Task: estimate the r2SCAN+rVV10 result for a SrMg(110)/ZnTe(110) junction.
Answer: d_min (film–substrate) 2.89 angstrom and interface dipole potential step ΔV -1.47 eV